Relaxed structures from a DFT study of trisilylamine adsorbed on bare β-Si3N4(0001)

They can include metastable forms and reference structures, such as a clean host or a free molecule. Learned potentials proposed many of the starting structures, and made any amorphous part.

A slab (H27N61Si48), relaxed in r2SCAN+rVV10 with the first 60 atoms held:
136
Lattice="13.1581 0 0 -6.5791 11.3953 0 0 0 28" pbc="T T F"
H 10.907 0.976 5
H 6.859 1.361 5
H 1.971 1.461 5
H 4.328 4.775 5
H 0.28 5.159 5
H 8.55 5.26 5
H -2.251 8.573 5
H 6.859 8.957 5
H 1.971 9.058 5
H 4.546 1.866 5.36
H -0.657 2.727 5.36
H 9.268 3.005 5.359
H -2.033 5.664 5.36
H 5.922 6.525 5.36
H 2.689 6.803 5.359
H 4.546 9.463 5.36
H -0.657 10.323 5.36
H -3.89 10.602 5.359
N 8.772 0 6.197
Si 10.487 0.212 6.197
Si 7.731 1.379 6.197
Si 1.52 2.207 6.197
N -0.203 2.392 6.197
N 4.609 2.426 6.197
N 8.752 2.779 6.197
N 2.193 3.798 6.197
Si 3.908 4.011 6.197
Si 1.152 5.177 6.197
Si 8.099 6.006 6.197
N -1.97 6.225 6.197
N 6.376 6.191 6.197
N 2.173 6.577 6.197
N -4.386 7.597 6.197
Si -2.672 7.809 6.197
Si 7.731 8.975 6.197
Si 1.52 9.804 6.197
N -0.203 9.989 6.197
N 4.609 10.023 6.197
N -4.406 10.375 6.197
N 4.386 0 7.649
N 10.985 1.02 7.649
N 1.97 1.372 7.649
N 6.782 1.406 7.649
Si 5.059 1.591 7.649
Si -1.152 2.42 7.649
Si 9.251 3.586 7.649
N -2.193 3.799 7.649
N 4.406 4.818 7.649
N 0.203 5.205 7.649
N 8.549 5.171 7.649
Si -1.52 5.389 7.649
Si 5.427 6.218 7.649
Si 2.672 7.384 7.649
N 4.386 7.597 7.649
N -2.173 8.617 7.649
N 1.97 8.969 7.649
N 6.782 9.003 7.649
Si 5.059 9.188 7.649
Si -1.152 10.017 7.649
Si -3.908 11.183 7.649
Si 10.504 0.186 9.075
Si 7.75 1.396 9.069
Si 1.49 2.207 9.064
N -0.232 2.37 9.114
N 4.651 2.418 9.113
N 8.739 2.822 9.111
N 2.192 3.796 9.119
Si 3.926 3.983 9.086
Si 1.169 5.192 9.072
Si 8.071 6.01 9.069
N -1.933 6.219 9.111
N 6.347 6.164 9.116
N 2.172 6.602 9.128
N -4.388 7.598 9.115
Si -2.658 7.792 9.072
Si 7.746 9.001 9.07
Si 1.486 9.803 9.098
N -0.231 9.956 9.107
N 4.661 10.011 9.119
N -4.42 10.411 9.109
N 2.204 11.393 9.111
N 10.916 1.032 10.548
N 6.815 1.321 10.527
N 2.024 1.415 10.518
N 0.232 5.166 10.536
N 8.609 5.248 10.541
N -2.261 8.638 10.536
N 6.82 8.915 10.549
N 2.01 9.025 10.545
Si 5.086 1.569 10.634
Si -1.174 2.412 10.634
Si 9.239 3.608 10.637
N -2.196 3.804 10.601
N 4.323 4.84 10.555
Si -1.515 5.387 10.625
Si 5.415 6.201 10.634
Si 2.678 7.449 10.585
N 4.386 7.596 10.643
Si 5.088 9.192 10.649
Si -1.138 10.01 10.65
Si -3.888 11.194 10.624
N -2.186 11.387 10.581
Si 7.959 1.45 11.769
Si 1.37 2.342 11.754
Si 7.926 6.169 11.785
Si -2.684 7.595 11.791
Si -5.191 9.069 11.788
Si 3.84 11.371 11.789
Si 3.961 3.809 11.869
Si 1.237 5.162 11.881
N -0.21 2.439 12.027
N 4.686 2.387 12.036
N 8.723 2.838 12.033
N -1.92 6.206 12.046
N 6.344 6.181 12.046
Si 1.39 9.801 11.998
N -0.234 9.907 12.03
N 4.668 10.02 12.046
N -4.394 10.432 12.042
N 2.102 6.616 12.056
N 8.766 0.015 12.234
N 2.229 3.772 12.201
N -4.369 7.604 12.263
H 2.071 9.035 13.09
H 4.427 4.802 13.182
H 0.199 5.098 13.167
Si 2.277 7.195 13.701
H 3.58 7.799 14.032
H 1.021 7.684 14.313
Si 3.839 4.796 14.633
Si 0.808 4.872 14.643
N 2.34 5.608 14.61
H 0.796 3.417 14.844
H 3.741 3.381 15.029
H 4.898 5.563 15.312
H -0.221 5.625 15.38

A slab (H27N61Si48), relaxed in r2SCAN+rVV10 with the first 60 atoms held:
136
Lattice="13.1581 0 0 -6.5791 11.3953 0 0 0 28" pbc="T T F"
H 10.907 0.976 5
H 6.859 1.361 5
H 1.971 1.461 5
H 4.328 4.775 5
H 0.28 5.159 5
H 8.55 5.26 5
H -2.251 8.573 5
H 6.859 8.957 5
H 1.971 9.058 5
H 4.546 1.866 5.36
H -0.657 2.727 5.36
H 9.268 3.005 5.359
H -2.033 5.664 5.36
H 5.922 6.525 5.36
H 2.689 6.803 5.359
H 4.546 9.463 5.36
H -0.657 10.323 5.36
H -3.89 10.602 5.359
N 8.772 0 6.197
Si 10.487 0.212 6.197
Si 7.731 1.379 6.197
Si 1.52 2.207 6.197
N -0.203 2.392 6.197
N 4.609 2.426 6.197
N 8.752 2.779 6.197
N 2.193 3.798 6.197
Si 3.908 4.011 6.197
Si 1.152 5.177 6.197
Si 8.099 6.006 6.197
N -1.97 6.225 6.197
N 6.376 6.191 6.197
N 2.173 6.577 6.197
N -4.386 7.597 6.197
Si -2.672 7.809 6.197
Si 7.731 8.975 6.197
Si 1.52 9.804 6.197
N -0.203 9.989 6.197
N 4.609 10.023 6.197
N -4.406 10.375 6.197
N 4.386 0 7.649
N 10.985 1.02 7.649
N 1.97 1.372 7.649
N 6.782 1.406 7.649
Si 5.059 1.591 7.649
Si -1.152 2.42 7.649
Si 9.251 3.586 7.649
N -2.193 3.799 7.649
N 4.406 4.818 7.649
N 0.203 5.205 7.649
N 8.549 5.171 7.649
Si -1.52 5.389 7.649
Si 5.427 6.218 7.649
Si 2.672 7.384 7.649
N 4.386 7.597 7.649
N -2.173 8.617 7.649
N 1.97 8.969 7.649
N 6.782 9.003 7.649
Si 5.059 9.188 7.649
Si -1.152 10.017 7.649
Si -3.908 11.183 7.649
N 8.773 -0.001 9.12
Si 10.495 0.188 9.07
Si 7.743 1.403 9.073
Si 1.492 2.205 9.073
N -0.234 2.361 9.116
N 4.652 2.416 9.111
N 8.741 2.82 9.115
N 2.193 3.8 9.12
Si 3.928 3.98 9.083
Si 1.169 5.196 9.07
Si 8.073 6.011 9.07
N -1.928 6.214 9.116
N 6.35 6.165 9.115
N 2.164 6.611 9.115
N 8.771 7.597 9.12
Si -2.656 7.787 9.073
Si 7.747 9.009 9.083
Si 1.483 9.801 9.083
N -0.234 9.957 9.111
N 4.644 10.014 9.115
N -4.419 10.418 9.111
N 6.808 1.325 10.536
N 2.028 1.435 10.536
N 4.34 4.826 10.542
N -2.257 8.635 10.536
N 6.808 8.943 10.542
N 2.01 9.022 10.542
N 4.386 0 10.586
N 10.915 1.012 10.552
Si 5.07 1.58 10.64
Si -1.169 2.405 10.642
Si 9.246 3.608 10.641
N -2.193 3.798 10.601
N 0.245 5.149 10.552
N 8.577 5.235 10.552
Si -1.498 5.383 10.642
Si 5.405 6.203 10.616
Si 2.669 7.411 10.616
N 4.386 7.597 10.608
Si 5.083 9.177 10.616
Si -1.167 10.013 10.64
Si -3.903 11.197 10.64
Si 7.943 1.454 11.78
Si 1.348 2.354 11.78
Si 1.395 5.234 11.788
Si 7.928 6.188 11.788
Si -2.712 7.587 11.78
Si 3.835 11.368 11.788
Si 3.938 3.828 11.881
Si 7.874 9.093 11.881
Si 1.346 9.869 11.881
N -0.234 2.375 12.038
N 4.666 2.403 12.037
N 8.752 2.814 12.038
N -1.939 6.207 12.039
N -0.252 9.95 12.037
N -4.415 10.436 12.037
N 6.333 6.227 12.056
N 2.226 6.596 12.056
N 4.598 9.968 12.056
N 2.204 3.785 12.254
N -4.38 7.612 12.253
N 2.176 11.393 12.253
H 4.453 4.92 12.999
H 2.035 8.877 13
H 6.671 8.994 13
N 4.388 7.596 14.078
Si 4.504 5.877 14.202
Si 2.841 8.355 14.202
Si 5.819 8.554 14.203
H 5.758 5.458 14.844
H 1.853 7.478 14.846
H 5.555 9.847 14.849
H 3.3 5.402 14.916
H 6.833 7.746 14.912
H 3.033 9.635 14.916

A slab (H27N61Si48), relaxed in r2SCAN+rVV10 with the first 60 atoms held:
136
Lattice="13.1581 0 0 -6.5791 11.3953 0 0 0 28" pbc="T T F"
H 10.907 0.976 5
H 6.859 1.361 5
H 1.971 1.461 5
H 4.328 4.775 5
H 0.28 5.159 5
H 8.55 5.26 5
H -2.251 8.573 5
H 6.859 8.957 5
H 1.971 9.058 5
H 4.546 1.866 5.36
H -0.657 2.727 5.36
H 9.268 3.005 5.359
H -2.033 5.664 5.36
H 5.922 6.525 5.36
H 2.689 6.803 5.359
H 4.546 9.463 5.36
H -0.657 10.323 5.36
H -3.89 10.602 5.359
N 8.772 0 6.197
Si 10.487 0.212 6.197
Si 7.731 1.379 6.197
Si 1.52 2.207 6.197
N -0.203 2.392 6.197
N 4.609 2.426 6.197
N 8.752 2.779 6.197
N 2.193 3.798 6.197
Si 3.908 4.011 6.197
Si 1.152 5.177 6.197
Si 8.099 6.006 6.197
N -1.97 6.225 6.197
N 6.376 6.191 6.197
N 2.173 6.577 6.197
N -4.386 7.597 6.197
Si -2.672 7.809 6.197
Si 7.731 8.975 6.197
Si 1.52 9.804 6.197
N -0.203 9.989 6.197
N 4.609 10.023 6.197
N -4.406 10.375 6.197
N 4.386 0 7.649
N 10.985 1.02 7.649
N 1.97 1.372 7.649
N 6.782 1.406 7.649
Si 5.059 1.591 7.649
Si -1.152 2.42 7.649
Si 9.251 3.586 7.649
N -2.193 3.799 7.649
N 4.406 4.818 7.649
N 0.203 5.205 7.649
N 8.549 5.171 7.649
Si -1.52 5.389 7.649
Si 5.427 6.218 7.649
Si 2.672 7.384 7.649
N 4.386 7.597 7.649
N -2.173 8.617 7.649
N 1.97 8.969 7.649
N 6.782 9.003 7.649
Si 5.059 9.188 7.649
Si -1.152 10.017 7.649
Si -3.908 11.183 7.649
N 8.766 0.011 9.104
Si 10.495 0.196 9.081
Si 7.741 1.407 9.07
Si 1.501 2.208 9.08
N -0.222 2.371 9.13
N 4.641 2.413 9.11
N 8.748 2.813 9.11
N 2.205 3.798 9.104
Si 3.927 3.987 9.07
Si 1.178 5.196 9.066
Si 8.069 6.001 9.07
N -1.925 6.21 9.117
N 6.348 6.17 9.11
N 2.163 6.623 9.117
N 8.766 7.587 9.104
Si -2.669 7.777 9.066
Si 7.741 8.991 9.08
Si 1.49 9.818 9.066
N -0.238 9.957 9.117
N 4.637 10.018 9.13
N -4.415 10.402 9.13
N 10.924 1.03 10.515
N 6.78 1.327 10.525
N 2.009 1.42 10.515
N 4.338 4.86 10.525
N 0.25 5.098 10.535
N 8.619 5.209 10.525
N -2.289 8.63 10.535
N 6.804 8.945 10.515
N 2.039 9.063 10.535
Si 5.053 1.579 10.631
Si -1.156 2.392 10.633
Si 9.264 3.587 10.631
N -2.169 3.783 10.64
Si -1.474 5.372 10.637
Si 5.42 6.229 10.631
Si 2.663 7.433 10.637
N 4.387 7.626 10.64
Si 5.086 9.198 10.633
Si -1.19 9.985 10.637
Si -3.93 11.201 10.633
N -2.218 11.382 10.64
Si 7.901 1.455 11.784
Si 3.889 3.826 11.784
Si 1.397 5.3 11.765
Si 7.948 6.115 11.784
Si -2.688 7.535 11.765
Si 1.291 9.956 11.765
Si 10.432 0.236 11.956
Si 1.568 2.243 11.956
N 4.633 2.427 12.02
N 8.741 2.799 12.02
N -1.857 6.198 12.043
N 6.364 6.17 12.02
N 2.139 6.689 12.043
Si 7.737 8.916 11.956
N -0.283 9.903 12.043
N -0.155 2.279 12.076
N 4.683 10.122 12.076
N -4.529 10.39 12.076
N 2.22 3.869 12.2
N -4.339 7.538 12.2
N 2.118 11.383 12.2
H 10.816 1.127 13.039
H 2.146 1.464 13.039
H 6.774 8.804 13.039
Si -0.347 1.72 13.758
Si 5.263 10.236 13.757
Si -4.917 10.836 13.758
N 0 0 13.894
H 2.639 0.303 14.443
H 11.576 2.135 14.441
H 5.521 8.958 14.442
H 0.752 2.421 14.472
H -4.859 9.534 14.472
H 4.107 10.837 14.472
